compound, symmetry, method, bulk modulus [GPa]
Co2MoRu, No. 123, r2SCAN, 220